Calculated properties

Task: estimate the r²SCAN-D4/SMD//B3LYP-D4 with no outer waters result for the aqueous conversion of [In(NO3)3(H2O)3] (octahedral, singlet, ligand bound by 3 O) to [In(NO3)3(H2O)2] (pentagonal bipyramidal, singlet, ligand bound by 5 O) (balanced by liquid water; ligand, in any protonation state: nitrate) (remark: not checked against measurements).
Answer: ΔG° at 25 °C -2.1 kJ mol⁻¹

Task: estimate the PBE0-D3(BJ)/SMD//B3LYP-D4 with no outer waters result for the aqueous conversion of [Sn(C6H5O7)(H2O)]⁻ (distorted seesaw, singlet, ligand bound by 1 alcohol O and 2 carboxyl O, protonated at carboxyl O) to [Sn(C6H5O7)]⁻ (trigonal pyramidal, singlet, ligand bound by 1 alcohol O and 2 carboxyl O, protonated at carboxyl O) (balanced by liquid water; ligand, in any protonation state: citrate) (remark: not checked against measurements).
Answer: ΔG° at 25 °C -10.7 kJ mol⁻¹

Q: What does PBE0-D3(BJ)/SMD//B3LYP-D4 with no outer waters give for the aqueous conversion of [Ru(H2P2O7)(H2O)5]⁺ (octahedral, doublet, ligand bound by 1 phosphoryl O, protonated at phosphoryl O ×2) to [Ru(H2P2O7)(H2O)4]⁺ (octahedral, doublet, ligand bound by 2 phosphoryl O, protonated at phosphoryl O ×2) (balanced by liquid water; ligand, in any protonation state: pyrophosphate) (remark: not checked against measurements)?
A: The ΔG° at 25 °C is -12.4 kJ mol⁻¹.

Q: What does PBE0-D3(BJ)/SMD//B3LYP-D4 with no outer waters give for the aqueous conversion of [Ga(C6H4O2)2(H2O)]⁻ (trigonal bipyramidal, singlet, ligand bound by 4 phenolic O) to [Ga(C6H4O2)2(H2O)2]⁻ (octahedral, singlet, ligand bound by 4 phenolic O) (balanced by liquid water; ligand, in any protonation state: catecholate) (remark: not checked against measurements)?
A: The ΔG° at 25 °C is 10.0 kJ mol⁻¹.

Q: What does ωB97M-V/SMD//B3LYP-D4 with no outer waters give for the aqueous conversion of [B(HO2)2(OH)2]⁻ (tetrahedral, singlet, ligand bound by 2 O, protonated at O ×2) to [B(HO2)(O2)(OH)]⁻ (tetrahedral, singlet, ligand bound by 3 O, protonated at O) (balanced by liquid water; ligand, in any protonation state: peroxide) (remark: not checked against measurements)?
A: The ΔG° at 25 °C is 21.9 kJ mol⁻¹.

Q: What does ωB97M-V/SMD//B3LYP-D4 with no outer waters give for the aqueous conversion of [Au(C2O4)(H2O)2]⁺ (square planar, singlet, ligand bound by 2 carboxyl O) to [Au(C2HO4)(OH)(H2O)2]⁺ (square planar, singlet, ligand bound by 1 carboxyl O, protonated at carboxyl O) (balanced by liquid water; ligand, in any protonation state: oxalate) (remark: not checked against measurements)?
A: The ΔG° at 25 °C is 14.1 kJ mol⁻¹.

Task: estimate the LC-ωPBE-D3(BJ)/SMD//B3LYP-D4 with no outer waters result for the aqueous conversion of [Co(C6H4O2)(H2O)4] (octahedral, quartet, ligand bound by 2 phenolic O) to [Co(C6H4O2)(H2O)3] (trigonal bipyramidal, quartet, ligand bound by 2 phenolic O) (balanced by liquid water; ligand, in any protonation state: catecholate) (remark: not checked against measurements).
Answer: ΔG° at 25 °C -6.7 kJ mol⁻¹

Task: estimate the ωB97M-V/SMD//B3LYP-D4 with 12 explicit outer waters and a learned potential's vibrations result for the aqueous conversion of [RuO3(OH)(H2O)]⁻ (trigonal bipyramidal, triplet) to [RuO2(OH)3]⁻ (trigonal bipyramidal, triplet) (balanced by liquid water) (remark: not checked against measurements; unsure by about 10 kJ/mol).
Answer: ΔG° at 25 °C 16.0 kJ mol⁻¹

Q: What does PBE0-D3(BJ)/SMD//B3LYP-D4 with no outer waters give for the aqueous conversion of [Sb(OH)3] (trigonal pyramidal, singlet) to [Sb(OH)3(H2O)] (seesaw, singlet) (balanced by liquid water) (remark: not checked against measurements)?
A: The ΔG° at 25 °C is 11.5 kJ mol⁻¹.

Q: What does LC-ωPBE-D3(BJ)/SMD//B3LYP-D4 with no outer waters give for the aqueous conversion of [Ni(C7H5N2)(H2O)5]⁺ (octahedral, triplet, ligand bound by 1 ring N) to [Ni(C7H6N2)(OH)(H2O)4]⁺ (octahedral, triplet, ligand bound by 1 ring N, protonated at ring N) (balanced by liquid water; ligand, in any protonation state: benzimidazole) (remark: not checked against measurements)?
A: The ΔG° at 25 °C is 3.8 kJ mol⁻¹.

Q: What does LC-ωPBE-D3(BJ)/SMD//B3LYP-D4 with no outer waters give for the aqueous conversion of [Bi(C3H4N2)(H2O)7]³⁺ (dodecahedral, singlet, ligand bound by 1 ring N, protonated at ring N) to [Bi(C3H4N2)(H2O)6]³⁺ (pentagonal bipyramidal, singlet, ligand bound by 1 ring N, protonated at ring N) (balanced by liquid water; ligand, in any protonation state: pyrazole) (remark: not checked against measurements)?
A: The ΔG° at 25 °C is 7.3 kJ mol⁻¹.

Task: estimate the ωB97M-V/SMD//B3LYP-D4 with no outer waters result for the aqueous conversion of [Zn(C2H2O2S)(H2O)4] (octahedral, singlet, ligand bound by 1 carboxyl O and 1 thiol S) to [Zn(C2H2O2S)(H2O)3] (trigonal bipyramidal, singlet, ligand bound by 1 carboxyl O and 1 thiol S) (balanced by liquid water; ligand, in any protonation state: thioglycolate) (remark: not checked against measurements).
Answer: ΔG° at 25 °C -10.2 kJ mol⁻¹

Q: What does PBE0-D3(BJ)/SMD//B3LYP-D4 with no outer waters give for the aqueous conversion of [Ni(C6H6O7)(H2O)3] (octahedral, triplet, ligand bound by 1 alcohol OH and 2 carboxyl O, protonated at carboxyl O and coordinated alcohol O) to [Ni(C6H6O7)(H2O)5] (octahedral, triplet, ligand bound by 1 carboxyl O, protonated at alcohol O and carboxyl O) (balanced by liquid water; ligand, in any protonation state: citrate) (remark: not checked against measurements)?
A: The ΔG° at 25 °C is 19.0 kJ mol⁻¹.

Task: estimate the ωB97M-V/SMD//B3LYP-D4 with no outer waters result for the aqueous conversion of [TeO(OH)2(H2O)] (seesaw, singlet) to [TeO(OH)2] (trigonal pyramidal, singlet) (balanced by liquid water) (remark: not checked against measurements).
Answer: ΔG° at 25 °C -7.1 kJ mol⁻¹

Task: estimate the r²SCAN-D4/SMD//B3LYP-D4 with no outer waters result for the aqueous conversion of [MnF4(H2O)2]⁻ (octahedral, quintet) to [MnF4(H2O)]⁻ (square pyramidal, quintet) (balanced by liquid water) (remark: not checked against measurements).
Answer: ΔG° at 25 °C 3.5 kJ mol⁻¹

Q: What does LC-ωPBE-D3(BJ)/SMD//B3LYP-D4 with no outer waters give for the aqueous conversion of [WO3(OH)]⁻ (tetrahedral, singlet) to [WO2(OH)3]⁻ (trigonal bipyramidal, singlet) (balanced by liquid water) (remark: not checked against measurements)?
A: The ΔG° at 25 °C is 19.2 kJ mol⁻¹.

Task: estimate the PBE0-D3(BJ)/SMD//B3LYP-D4 with no outer waters result for the aqueous reaction [AlF₄(H₂O)₂]⁻ (OC-6, S = 0) → [AlF₄(H₂O)]⁻ (TBPY-5, S = 0) (balanced by liquid water) (remark: not checked against measurements).
Answer: ΔG° at 25 °C -16.7 kJ mol⁻¹

Task: estimate the PBE0-D3(BJ)/SMD//B3LYP-D4 with no outer waters result for the aqueous conversion of [MnF3(H2O)3] (octahedral, quintet) to [MnF3(H2O)2] (square pyramidal, quintet) (balanced by liquid water) (remark: not checked against measurements).
Answer: ΔG° at 25 °C 5.3 kJ mol⁻¹

Q: What does ωB97M-V/SMD//B3LYP-D4 with 12 explicit outer waters and a learned potential's vibrations give for the aqueous conversion of [Ag(C2H4NO2)(H2O)2] (T-shaped, singlet, ligand bound by 1 amine N) to [Ag(C2H4NO2)(H2O)] (T-shaped, singlet, ligand bound by 1 amine N and 1 carboxyl O) (balanced by liquid water; ligand, in any protonation state: glycinate) (remark: not checked against measurements; unsure by about 10 kJ/mol)?
A: The ΔG° at 25 °C is 2.0 kJ mol⁻¹.

Q: What does ωB97M-V/SMD//B3LYP-D4 with no outer waters give for the aqueous conversion of [Ru(C2O4)(H2O)4]⁺ (octahedral, doublet, ligand bound by 2 carboxyl O) to [Ru(C2HO4)(OH)(H2O)4]⁺ (octahedral, doublet, ligand bound by 1 carboxyl O, protonated at carboxyl O) (balanced by liquid water; ligand, in any protonation state: oxalate) (remark: not checked against measurements)?
A: The ΔG° at 25 °C is 28.1 kJ mol⁻¹.

Q: What does ωB97M-V/SMD//B3LYP-D4 with no outer waters give for the aqueous conversion of [Ga(C4H5O6)(H2O)5]²⁺ (octahedral, singlet, ligand bound by 1 carboxyl O, protonated at alcohol O ×2 and carboxyl O) to [Ga(C4H5O6)(H2O)4]²⁺ (octahedral, singlet, ligand bound by 1 alcohol OH and 1 carboxyl O, protonated at alcohol O, carboxyl O and coordinated alcohol O) (balanced by liquid water; ligand, in any protonation state: L-tartrate) (remark: not checked against measurements)?
A: The ΔG° at 25 °C is 4.7 kJ mol⁻¹.

Task: estimate the PBE0-D3(BJ)/SMD//B3LYP-D4 with no outer waters result for the aqueous conversion of [Fe(C4H4O5)(H2O)4]⁺ (octahedral, sextet, ligand bound by 1 alcohol O and 1 carboxyl O, protonated at carboxyl O) to [Fe(C4H4O5)(H2O)3]⁺ (octahedral, sextet, ligand bound by 1 alcohol O and 2 carboxyl O, protonated at carboxyl O) (balanced by liquid water; ligand, in any protonation state: L-malate) (remark: not checked against measurements).
Answer: ΔG° at 25 °C 11.9 kJ mol⁻¹

Q: What does PBE0-D3(BJ)/SMD//B3LYP-D4 with no outer waters give for the aqueous conversion of [Cu(C6H4O2)(H2O)2] (distorted tetrahedral, doublet, ligand bound by 2 phenolic O) to [Cu(C6H4O2)(H2O)] (T-shaped, doublet, ligand bound by 2 phenolic O) (balanced by liquid water; ligand, in any protonation state: catecholate) (remark: not checked against measurements; a ligand is largely a radical, so the oxidation state is only formal)?
A: The ΔG° at 25 °C is -6.1 kJ mol⁻¹.

Q: What does r²SCAN-D4/SMD//B3LYP-D4 with no outer waters give for the aqueous conversion of [SiF2(OH)2] (tetrahedral, singlet) to [SiF2(OH)2(H2O)] (trigonal bipyramidal, singlet) (balanced by liquid water) (remark: not checked against measurements)?
A: The ΔG° at 25 °C is 24.2 kJ mol⁻¹.

Task: estimate the LC-ωPBE-D3(BJ)/SMD//B3LYP-D4 with no outer waters result for the aqueous conversion of [Zr(C2H4NO2)2(OH)2(H2O)] (capped octahedral, singlet, ligand bound by 2 amine N and 2 carboxyl O) to [Zr(C2H4NO2)(C2H5NO2)(OH)3(H2O)] (octahedral, singlet, ligand bound by 2 carboxyl O, protonated at amine N) (balanced by liquid water; ligand, in any protonation state: glycinate) (remark: not checked against measurements).
Answer: ΔG° at 25 °C 14.1 kJ mol⁻¹

Q: What does r²SCAN-D4/SMD//B3LYP-D4 with no outer waters give for the aqueous conversion of [Cu(HO2)2(H2O)3] (square pyramidal, doublet, ligand bound by 2 O, protonated at O ×2) to [Cu(HO2)2(H2O)2] (square planar, doublet, ligand bound by 2 O, protonated at O ×2) (balanced by liquid water; ligand, in any protonation state: peroxide) (remark: not checked against measurements)?
A: The ΔG° at 25 °C is -0.4 kJ mol⁻¹.

Q: What does PBE0-D3(BJ)/SMD//B3LYP-D4 with no outer waters give for the aqueous conversion of [Zr(O2)2(H2O)4] (distorted dodecahedral, singlet, ligand bound by 4 O) to [Zr(HO2)(O2)(OH)(H2O)3] (dodecahedral, singlet, ligand bound by 3 O and 1 OH, protonated at coordinated O) (balanced by liquid water; ligand, in any protonation state: peroxide) (remark: not checked against measurements)?
A: The ΔG° at 25 °C is 2.2 kJ mol⁻¹.

Q: What does ωB97M-V/SMD//B3LYP-D4 with no outer waters give for the aqueous conversion of [Al(HO2)3(H2O)3] (octahedral, singlet, ligand bound by 3 O, protonated at O ×3) to [Al(HO2)2(H2O2)(OH)(H2O)2] (octahedral, singlet, ligand bound by 2 O and 1 OH, protonated at O ×3 and coordinated O) (balanced by liquid water; ligand, in any protonation state: peroxide) (remark: not checked against measurements)?
A: The ΔG° at 25 °C is 3.2 kJ mol⁻¹.

Q: What does ωB97M-V/SMD//B3LYP-D4 with no outer waters give for the aqueous conversion of [Co(OH)(H2O)5]²⁺ (octahedral, singlet) to [Co(OH)(H2O)5]²⁺ (octahedral, quintet) (remark: not checked against measurements)?
A: The ΔG° at 25 °C is 6.7 kJ mol⁻¹.

Task: estimate the ωB97M-V/SMD//B3LYP-D4 with no outer waters result for the aqueous conversion of [Ti(C3H6NO2)(OH)3(H2O)] (distorted octahedral, singlet, ligand bound by 1 amine N and 1 carboxyl O) to [Ti(C3H7NO2)(OH)4] (trigonal bipyramidal, singlet, ligand bound by 1 carboxyl O, protonated at amine N) (balanced by liquid water; ligand, in any protonation state: β-alaninate) (remark: not checked against measurements).
Answer: ΔG° at 25 °C -2.7 kJ mol⁻¹

Task: estimate the ωB97M-V/SMD//B3LYP-D4 with no outer waters result for the aqueous conversion of [Sb(C2H3O2)(OH)2(H2O)] (seesaw, singlet, ligand bound by 1 carboxyl O) to [Sb(C2H4O2)(OH)3] (seesaw, singlet, ligand bound by 1 carboxyl O, protonated at carboxyl O) (balanced by liquid water; ligand, in any protonation state: acetate) (remark: not checked against measurements).
Answer: ΔG° at 25 °C 5.5 kJ mol⁻¹

Task: estimate the r²SCAN-D4/SMD//B3LYP-D4 with no outer waters result for the aqueous conversion of [CoCl2(OH)(H2O)2]⁻ (trigonal bipyramidal, quartet) to [CoCl2(OH)(H2O)]⁻ (tetrahedral, quartet) (balanced by liquid water) (remark: not checked against measurements).
Answer: ΔG° at 25 °C -10.4 kJ mol⁻¹